Simulation summary

formula	method	remark	permeation transition-state energy relative to the gas phase [eV]	barrier to pass through the sheet from its deepest physisorption well [eV]
NO/graphene (one molecule, free-standing sheet, one C6 ring missing, 6 rim C replaced by O)	HSE06-D3(BJ) on r2SCAN+rVV10 geometries	r2SCAN+rVV10 missed its lab check on the few such cases measured; partly strain, at r2SCAN+rVV10's lattice constant	0.040	0.128